At the r2SCAN level, SrIn2O4 (P21) shows an energy of formation of -2.08 eV/atom.

At the HSE06 level, trigonal C2Sc3 (P-3m1) shows a calculated band gap of 0.00 eV.